Relaxed structures from a DFT study of Mo on Si's site at the 30° Shockley partial in Si (Fd-3m)

They can include metastable forms and reference structures, such as a clean host or a free molecule. Learned potentials proposed many of the starting structures, and made any amorphous part.

The defect in the perfect supercell (MoSi575, charge -2), relaxed in r2SCAN:
576
Lattice="20.0042 -18.8602 0 20.0042 18.8602 0 0 0 15.3993" pbc="T T T"
Si 20.005 -16.51 -0.001
Si 22.228 -15.714 -0.002
Si 15.555 -13.382 -0.002
Si 17.776 -12.585 -0.001
Si 11.114 -10.227 -0.001
Si 17.78 -10.225 0
Si 13.336 -9.437 -0.001
Si 20.002 -9.434 0
Si 13.335 -7.077 -0.001
Si 20 -7.075 0
Si 26.672 -7.06 0.001
Si 8.893 -6.286 0
Si 15.556 -6.287 -0.001
Si 22.222 -6.288 0.001
Si 8.891 -3.926 0
Si 15.554 -3.927 -0.001
Si 22.219 -3.929 0.001
Si 28.857 -3.915 0.033
Si 35.554 -3.945 0.019
Si 4.446 -3.14 -0.001
Si 11.112 -3.137 0
Si 17.776 -3.14 0
Si 24.441 -3.145 0.001
Si 4.449 -0.78 -0.001
Si 11.112 -0.777 -0.001
Si 17.777 -0.781 0
Si 24.445 -0.788 0.001
Si 37.783 -0.813 0.003
Si 6.669 0.013 -0.001
Si 13.333 0.014 0
Si 20 0.002 0
Si 26.67 -0.008 -0.001
Si 33.313 -0.041 0.009
Si 26.671 2.348 -0.001
Si 33.328 2.323 0.001
Si 13.333 2.374 -0.001
Si 20.001 2.36 0
Si 22.225 3.144 0
Si 15.556 3.16 -0.001
Si 22.226 5.502 0
Si 28.898 5.479 -0.001
Si 17.782 6.293 0
Si 24.45 6.285 0
Si 31.118 6.274 -0.001
Si 24.451 8.643 -0.001
Si 26.676 9.425 -0.001
Si 26.677 11.785 0
Si 22.227 14.933 -0.001
Si 17.774 15.689 0.004
Si 19.998 18.853 -0.001
Si 15.574 12.512 0.074
Si 18.889 -15.725 1.923
Si 18.894 -13.367 1.924
Si 25.569 -13.347 1.923
Si 14.445 -12.588 1.923
Si 21.117 -12.575 1.923
Si 14.447 -10.227 1.924
Si 21.121 -10.216 1.923
Si 27.798 -10.195 1.92
Si 10.004 -9.436 1.924
Si 16.668 -9.436 1.924
Si 23.345 -9.427 1.921
Si 30.018 -9.398 1.912
Si 10.005 -7.076 1.923
Si 16.666 -7.076 1.925
Si 23.337 -7.069 1.926
Si 30.011 -7.041 1.909
Si 12.226 -6.287 1.924
Si 18.888 -6.288 1.925
Si 25.558 -6.282 1.926
Si 32.251 -6.296 1.879
Si 32.202 -3.953 1.908
Si 5.559 -3.927 1.924
Si 12.223 -3.927 1.924
Si 18.885 -3.928 1.925
Si 25.543 -3.926 1.933
Si 34.426 -3.176 1.919
Si 7.78 -3.137 1.924
Si 14.444 -3.137 1.924
Si 21.108 -3.143 1.925
Si 27.756 -3.134 1.942
Si 1.113 -0.785 1.924
Si 7.781 -0.777 1.923
Si 14.443 -0.777 1.924
Si 21.111 -0.785 1.925
Si 27.778 -0.786 1.93
Si 34.445 -0.819 1.924
Si 30.026 -0.071 1.89
Si 3.335 0.005 1.924
Si 10.002 0.016 1.923
Si 16.666 0.008 1.924
Si 23.334 -0.001 1.925
Si 36.666 -0.02 1.921
Si 30.014 2.303 1.909
Si 36.671 2.339 1.923
Si 3.338 2.363 1.924
Si 10.003 2.377 1.921
Si 16.666 2.367 1.923
Si 23.336 2.357 1.925
Si 18.891 3.147 1.926
Si 25.561 3.139 1.924
Si 32.225 3.124 1.923
Si 5.56 3.155 1.923
Si 12.223 3.175 1.919
Si 12.223 5.538 1.911
Si 18.891 5.504 1.924
Si 25.562 5.496 1.924
Si 32.227 5.483 1.924
Si 7.786 6.307 1.921
Si 14.447 6.322 1.917
Si 21.115 6.29 1.924
Si 27.788 6.274 1.923
Si 21.115 8.649 1.921
Si 27.787 8.634 1.924
Si 14.439 8.684 1.899
Si 16.673 9.432 1.924
Si 23.339 9.431 1.923
Si 23.341 11.79 1.923
Si 18.932 12.579 1.936
Si 25.565 12.573 1.924
Si 18.903 14.932 1.927
Si 21.122 15.719 1.928
Si 16.724 11.788 1.952
Si 20.004 -16.507 3.849
Si 22.227 -15.716 3.849
Si 15.558 -13.371 3.849
Si 22.23 -13.358 3.849
Si 17.781 -12.58 3.849
Si 24.453 -12.567 3.849
Si 11.114 -10.225 3.85
Si 17.782 -10.221 3.849
Si 24.456 -10.209 3.849
Si 13.336 -9.437 3.849
Si 20.005 -9.432 3.849
Si 26.678 -9.421 3.847
Si 13.335 -7.077 3.85
Si 20 -7.073 3.85
Si 8.896 -6.286 3.848
Si 15.555 -6.286 3.85
Si 28.898 -6.283 3.844
Si 8.893 -3.926 3.848
Si 15.552 -3.926 3.85
Si 35.551 -3.933 3.845
Si 31.118 -3.162 3.842
Si 11.113 -3.136 3.848
Si 17.773 -3.14 3.849
Si 4.448 -0.782 3.849
Si 11.112 -0.775 3.848
Si 17.776 -0.781 3.85
Si 31.115 -0.809 3.847
Si 37.782 -0.795 3.849
Si 6.669 0.008 3.849
Si 13.333 0.017 3.848
Si 33.338 -0.017 3.846
Si 33.338 2.34 3.849
Si 6.671 2.367 3.849
Si 13.332 2.378 3.845
Si 20.001 2.359 3.85
Si 22.225 3.145 3.849
Si 28.904 3.113 3.838
Si 35.56 3.131 3.848
Si 8.892 3.158 3.849
Si 15.556 3.16 3.847
Si 8.895 5.517 3.847
Si 15.554 5.519 3.843
Si 22.227 5.502 3.848
Si 28.9 5.476 3.844
Si 11.116 6.31 3.846
Si 17.782 6.292 3.85
Si 24.451 6.286 3.848
Si 31.118 6.276 3.849
Si 17.783 8.648 3.849
Si 24.452 8.643 3.848
Si 11.115 8.667 3.842
Si 13.343 9.442 3.844
Si 26.678 9.423 3.85
Si 13.329 11.794 3.829
Si 26.68 11.783 3.847
Si 15.557 12.572 3.847
Si 17.774 15.709 3.847
Si 20.001 18.856 3.849
Si 26.674 -7.063 3.85
Si 22.221 -6.287 3.85
Si 22.215 -3.929 3.853
Si 28.888 -3.927 3.852
Si 4.45 -3.141 3.852
Si 24.434 -3.143 3.854
Si 24.446 -0.786 3.85
Si 20 0.002 3.85
Si 26.669 0.002 3.852
Si 26.67 2.356 3.851
Si 20.008 9.432 3.851
Si 20.026 11.789 3.861
Si 22.244 12.575 3.857
Si 22.233 14.933 3.852
Si 18.891 -15.722 5.775
Si 18.893 -13.364 5.775
Si 25.565 -13.351 5.775
Si 14.447 -12.583 5.775
Si 21.116 -12.574 5.775
Si 14.448 -10.224 5.775
Si 21.118 -10.216 5.775
Si 27.79 -10.203 5.775
Si 10.004 -9.435 5.774
Si 16.67 -9.434 5.775
Si 23.341 -9.427 5.775
Si 30.013 -9.415 5.775
Si 10.003 -7.075 5.775
Si 16.666 -7.075 5.775
Si 23.335 -7.069 5.775
Si 30.009 -7.059 5.774
Si 12.224 -6.286 5.775
Si 18.887 -6.287 5.775
Si 25.558 -6.284 5.774
Si 32.241 -6.294 5.774
Si 5.565 -3.928 5.775
Si 12.222 -3.926 5.775
Si 18.882 -3.928 5.774
Si 25.553 -3.927 5.774
Si 32.224 -3.94 5.774
Si 34.449 -3.156 5.774
Si 7.784 -3.138 5.775
Si 14.442 -3.135 5.775
Si 21.102 -3.143 5.775
Si 27.778 -3.145 5.774
Si 1.11 -0.787 5.775
Si 7.782 -0.779 5.775
Si 14.442 -0.774 5.775
Si 21.111 -0.785 5.775
Si 27.78 -0.789 5.774
Si 34.447 -0.799 5.774
Si 3.333 0.002 5.775
Si 10.003 0.012 5.775
Si 16.665 0.01 5.775
Si 23.334 0.001 5.775
Si 30.008 -0.016 5.774
Si 36.67 -0.01 5.774
Si 30.006 2.34 5.774
Si 36.672 2.347 5.774
Si 3.336 2.36 5.775
Si 10.003 2.371 5.775
Si 16.664 2.369 5.775
Si 23.337 2.359 5.775
Si 18.89 3.147 5.775
Si 25.561 3.145 5.774
Si 32.229 3.13 5.774
Si 5.558 3.151 5.775
Si 12.224 3.162 5.775
Si 12.224 5.521 5.775
Si 18.892 5.504 5.774
Si 25.561 5.5 5.774
Si 32.229 5.488 5.775
Si 7.783 6.3 5.775
Si 14.449 6.3 5.775
Si 21.117 6.287 5.775
Si 27.792 6.266 5.775
Si 21.119 8.644 5.775
Si 27.789 8.629 5.774
Si 14.446 8.656 5.775
Si 16.672 9.434 5.774
Si 23.344 9.43 5.774
Si 16.665 11.791 5.774
Si 23.36 11.788 5.774
Si 18.893 12.573 5.774
Si 25.578 12.573 5.775
Si 18.887 14.93 5.775
Si 21.113 15.715 5.775
Si 20.004 -16.507 7.7
Si 22.227 -15.716 7.7
Si 15.558 -13.371 7.7
Si 22.23 -13.358 7.7
Si 17.781 -12.58 7.701
Si 24.453 -12.567 7.701
Si 11.114 -10.225 7.7
Si 17.782 -10.221 7.7
Si 24.456 -10.209 7.701
Si 13.336 -9.437 7.7
Si 20.005 -9.432 7.701
Si 26.678 -9.421 7.702
Si 13.335 -7.076 7.7
Si 20 -7.073 7.699
Si 26.674 -7.063 7.699
Si 8.896 -6.286 7.702
Si 15.555 -6.286 7.7
Si 22.221 -6.287 7.699
Si 28.898 -6.283 7.705
Si 8.893 -3.926 7.701
Si 15.552 -3.926 7.7
Si 22.215 -3.929 7.696
Si 28.888 -3.927 7.697
Si 35.551 -3.933 7.703
Si 31.118 -3.162 7.707
Si 4.451 -3.141 7.698
Si 11.113 -3.136 7.701
Si 17.774 -3.14 7.7
Si 24.434 -3.143 7.695
Si 4.448 -0.782 7.7
Si 11.112 -0.775 7.702
Si 17.776 -0.781 7.699
Si 24.446 -0.786 7.699
Si 31.115 -0.808 7.702
Si 37.782 -0.794 7.7
Si 6.669 0.008 7.7
Si 13.333 0.017 7.702
Si 20 0.002 7.699
Si 26.669 0.002 7.697
Si 33.338 -0.017 7.702
Si 33.338 2.34 7.7
Si 6.671 2.367 7.701
Si 13.332 2.378 7.704
Si 20.002 2.359 7.699
Si 26.671 2.356 7.698
Si 22.225 3.145 7.7
Si 28.904 3.113 7.711
Si 35.56 3.131 7.701
Si 8.892 3.158 7.701
Si 15.556 3.16 7.702
Si 8.895 5.517 7.702
Si 15.554 5.519 7.706
Si 22.227 5.502 7.701
Si 28.9 5.476 7.705
Si 11.116 6.31 7.703
Si 17.782 6.292 7.699
Si 24.451 6.286 7.701
Si 31.118 6.276 7.7
Si 17.783 8.648 7.7
Si 24.452 8.644 7.701
Si 11.115 8.667 7.707
Si 13.343 9.441 7.705
Si 20.008 9.432 7.699
Si 26.678 9.423 7.699
Si 13.329 11.794 7.72
Si 20.026 11.79 7.688
Si 26.681 11.783 7.702
Si 15.556 12.572 7.702
Si 22.243 12.574 7.692
Si 22.233 14.933 7.697
Si 17.774 15.709 7.703
Si 20.001 18.856 7.701
Si 18.889 -15.725 9.626
Si 18.894 -13.367 9.626
Si 25.569 -13.347 9.627
Si 14.445 -12.588 9.626
Si 21.117 -12.575 9.626
Si 14.447 -10.227 9.625
Si 21.121 -10.216 9.626
Si 27.798 -10.195 9.629
Si 10.004 -9.436 9.625
Si 16.668 -9.436 9.625
Si 23.345 -9.427 9.628
Si 30.018 -9.398 9.638
Si 10.005 -7.076 9.626
Si 16.666 -7.076 9.624
Si 23.337 -7.069 9.623
Si 30.011 -7.041 9.64
Si 12.226 -6.287 9.625
Si 18.888 -6.288 9.624
Si 25.558 -6.282 9.623
Si 32.202 -3.953 9.64
Si 5.559 -3.927 9.625
Si 12.223 -3.927 9.625
Si 18.885 -3.928 9.624
Si 25.543 -3.926 9.616
Si 34.426 -3.176 9.63
Si 7.78 -3.137 9.626
Si 14.444 -3.137 9.625
Si 21.108 -3.143 9.624
Si 27.756 -3.134 9.607
Si 1.113 -0.785 9.626
Si 7.781 -0.777 9.626
Si 14.444 -0.777 9.625
Si 21.111 -0.785 9.624
Si 27.778 -0.786 9.619
Si 34.445 -0.819 9.624
Si 3.335 0.005 9.625
Si 10.002 0.016 9.627
Si 16.666 0.009 9.625
Si 23.334 -0.001 9.624
Si 36.666 -0.02 9.627
Si 30.014 2.303 9.639
Si 36.671 2.339 9.626
Si 3.338 2.363 9.626
Si 10.003 2.377 9.629
Si 16.666 2.367 9.626
Si 23.336 2.357 9.625
Si 18.891 3.147 9.624
Si 25.561 3.139 9.625
Si 32.225 3.124 9.626
Si 5.56 3.155 9.626
Si 12.223 3.175 9.631
Si 12.223 5.538 9.638
Si 18.891 5.504 9.625
Si 25.562 5.497 9.625
Si 32.227 5.484 9.625
Si 7.786 6.307 9.628
Si 14.447 6.323 9.632
Si 21.115 6.291 9.625
Si 27.788 6.274 9.626
Si 21.115 8.649 9.628
Si 27.787 8.634 9.626
Si 14.439 8.684 9.65
Si 16.673 9.432 9.625
Si 23.34 9.431 9.625
Si 16.724 11.788 9.597
Si 23.341 11.79 9.626
Si 18.933 12.58 9.613
Si 25.564 12.573 9.625
Si 18.903 14.932 9.622
Si 21.121 15.719 9.621
Si 32.252 -6.296 9.67
Si 30.026 -0.071 9.659
Si 17.776 -12.585 11.55
Si 11.114 -10.226 11.55
Si 17.78 -10.225 11.55
Si 13.336 -9.437 11.55
Si 20.002 -9.434 11.55
Si 20 -7.075 11.549
Si 26.672 -7.06 11.549
Si 8.893 -6.286 11.549
Si 15.556 -6.287 11.55
Si 22.222 -6.288 11.549
Si 8.891 -3.926 11.55
Si 15.554 -3.927 11.55
Si 22.219 -3.929 11.549
Si 28.857 -3.915 11.516
Si 35.554 -3.946 11.529
Si 11.112 -3.137 11.55
Si 17.776 -3.14 11.549
Si 24.441 -3.145 11.548
Si 17.777 -0.781 11.55
Si 24.445 -0.788 11.548
Si 37.782 -0.813 11.546
Si 13.333 0.014 11.55
Si 20.001 0.002 11.549
Si 26.67 -0.007 11.55
Si 33.313 -0.041 11.54
Si 26.671 2.349 11.55
Si 33.328 2.323 11.548
Si 20.001 2.36 11.549
Si 22.225 3.144 11.549
Si 22.226 5.502 11.549
Si 17.782 6.293 11.549
Si 24.45 6.285 11.55
Si 24.451 8.643 11.55
Si 26.676 9.425 11.55
Si 26.677 11.785 11.549
Si 15.573 12.511 11.474
Si 17.774 15.689 11.545
Si 20.005 -16.51 11.55
Si 22.227 -15.714 11.551
Si 15.554 -13.382 11.551
Si 22.234 -13.357 11.552
Si 24.456 -12.562 11.552
Si 24.465 -10.207 11.554
Si 26.688 -9.41 11.557
Si 13.335 -7.077 11.55
Si 28.881 -6.256 11.561
Si 31.127 -3.33 11.645
Si 4.446 -3.14 11.55
Si 31.125 -0.928 11.59
Si 4.449 -0.78 11.55
Si 11.112 -0.777 11.55
Si 6.67 0.013 11.551
Si 6.675 2.374 11.552
Si 13.333 2.374 11.551
Si 28.9 3.117 11.552
Si 35.553 3.116 11.551
Si 8.894 3.172 11.554
Si 15.556 3.16 11.55
Si 8.904 5.534 11.556
Si 15.554 5.519 11.552
Si 28.898 5.479 11.551
Si 11.115 6.348 11.563
Si 31.118 6.274 11.55
Si 17.778 8.649 11.554
Si 11.137 8.718 11.575
Si 20 9.435 11.552
Si 13.346 9.53 11.566
Si 20.003 11.794 11.557
Si 13.317 11.887 11.648
Si 22.228 12.574 11.553
Si 22.227 14.933 11.55
Si 19.997 18.853 11.55
Si 18.883 -15.735 13.474
Si 18.888 -13.374 13.474
Si 25.597 -13.314 13.474
Si 14.445 -12.588 13.474
Si 21.112 -12.579 13.474
Si 14.447 -10.228 13.474
Si 21.116 -10.22 13.474
Si 27.881 -10.099 13.474
Si 16.668 -9.436 13.474
Si 23.339 -9.429 13.474
Si 30.109 -9.18 13.475
Si 10.003 -7.076 13.474
Si 16.667 -7.076 13.474
Si 23.334 -7.071 13.474
Si 30.181 -6.719 13.474
Si 12.224 -6.287 13.474
Si 18.889 -6.288 13.474
Si 25.555 -6.284 13.474
Si 31.933 -4.754 13.473
Si 5.559 -3.927 13.474
Si 12.223 -3.927 13.474
Si 18.887 -3.929 13.474
Si 25.552 -3.927 13.474
Si 27.776 -3.155 13.474
Si 7.78 -3.138 13.474
Si 14.444 -3.137 13.474
Si 21.109 -3.144 13.474
Si 34.49 -3.132 13.474
Si 1.115 -0.783 13.474
Si 7.781 -0.778 13.474
Si 14.443 -0.777 13.474
Si 21.111 -0.785 13.474
Si 27.778 -0.801 13.474
Si 34.415 -0.802 13.474
Si 30.014 -0.052 13.474
Si 3.338 0.012 13.474
Si 10.001 0.013 13.475
Si 16.666 0.009 13.474
Si 23.335 -0.001 13.474
Si 36.663 -0.046 13.474
Si 30.01 2.314 13.474
Si 36.663 2.32 13.474
Si 3.348 2.374 13.474
Si 10.003 2.373 13.475
Si 16.666 2.368 13.474
Si 23.336 2.356 13.474
Si 18.891 3.148 13.474
Si 25.561 3.139 13.474
Si 32.225 3.119 13.474
Si 5.573 3.178 13.475
Si 12.222 3.167 13.475
Si 12.223 5.527 13.474
Si 18.891 5.505 13.474
Si 25.561 5.496 13.474
Si 32.228 5.48 13.474
Si 14.442 6.316 13.474
Si 21.115 6.29 13.474
Si 27.787 6.273 13.474
Si 7.82 6.374 13.474
Si 21.116 8.647 13.474
Si 27.787 8.634 13.474
Si 14.427 8.669 13.474
Si 16.651 9.425 13.474
Si 23.34 9.431 13.474
Si 30.008 9.424 13.474
Si 16.668 11.759 13.474
Si 23.345 11.789 13.474
Si 18.873 12.583 13.474
Si 25.566 12.574 13.474
Mo 14.302 13.365 13.473
Si 18.891 14.933 13.474
Si 21.111 15.719 13.474
Si 31.128 -3.33 15.302
Si 13.318 11.888 15.301
Si 22.234 -13.357 15.397
Si 24.456 -12.562 15.396
Si 24.465 -10.206 15.394
Si 26.688 -9.41 15.391
Si 28.881 -6.256 15.387
Si 31.125 -0.928 15.358
Si 6.675 2.373 15.397
Si 28.9 3.117 15.396
Si 35.553 3.115 15.397
Si 8.894 3.172 15.395
Si 8.904 5.534 15.393
Si 15.554 5.519 15.396
Si 11.115 6.348 15.385
Si 17.777 8.649 15.394
Si 11.137 8.718 15.374
Si 20 9.435 15.396
Si 13.346 9.53 15.382
Si 20.003 11.794 15.391
Si 22.228 12.574 15.395
